When LuSc2CuO6 (space group P-1) is calculated with HSE06, the mean distance from Sc to its 6 nearest neighbours is 2.183 Å.